Task: estimate the GGA-PBEsol result for substitutional Ni on the Au site in Rb3AuSn4 [Pmmn] (1 of 4 replaced) (remark: doubtful).
Answer: net spin moment of the cell 0.115 μB and largest spin moment on one atom 0.062 μB

Task: estimate the r2SCAN0 result for substitutional As on the Te site in Ag2ZnSnS3Te [P1] (1 of 4 replaced).
Answer: net spin moment of the cell 1 μB and largest spin moment on one atom 0.382 μB

Q: What does r2SCAN+SOC give for the (100) face of BaSrAu4 [Immm] (7.1 Å thin film)?
A: The work function is 3.2 eV.

Task: estimate the r²SCAN result for copper gallium telluride [P3m1].
Answer: density of states within about 0.4 eV of the Fermi level 0.220 states/eV per atom, shear modulus (Hill average) 21.59 GPa, Young's modulus (Hill average) 56.78 GPa, elastic constant C11 79.17 GPa, elastic constant C12 43.52 GPa and elastic constant C13 26.26 GPa
Measurements on CuGaTe2 (chalcopyrite, I-42d) find a Young's modulus of 60.4 GPa (ultrasound).

Q: What does GGA-PBEsol give for Zr3Co3Zn2Hg [Amm2]?
A: The energy of mixing from ZrCoZn and ZrCoHg in the P-62m structure is -9.703 meV/atom, the Poisson's ratio (Hill average) is 0.357, the longitudinal speed of sound in a polycrystal is 4.770 km/s, the transverse speed of sound in a polycrystal is 2.247 km/s and the elastic Debye temperature is 301.7 K.

Q: What does HSE give for neutral B in an interstitial position in Cu2In [Fd-3m] (24-site supercell)?
A: The density of states within about 0.4 eV of the Fermi level is 0.170 states/eV per atom.

Task: estimate the vdW-DF-cx result for the (110) face of VW2Ge3Si3 [I4mm] (9.1 Å thin film).
Answer: work function 4.4 eV

Task: estimate the GGA-PBEsol result for Mg4Sc6HfZr [I4/mmm].
Answer: volume 23 Å³/atom